hexagonal TiB2 (space group P6/mmm, no. 191), AlB2-type structure, in shear on (10-10) along [-12-10], other stresses relaxed by r²SCAN -> distance between the B-B neighbours that the load stretches most (at 0% shear strain) 1.746 Å, distance between the B-B neighbours that the load stretches most (at 1.4% shear strain) 1.755 Å, distance between the B-B neighbours that the load stretches most (at 3.5% shear strain) 1.768 Å, distance between the B-B neighbours that the load stretches most (at 7% shear strain) 1.793 Å, distance between the B-B neighbours that the load stretches most (at 10.5% shear strain) 1.819 Å, distance between the B-B neighbours that the load stretches most (at 14% shear strain) 1.848 Å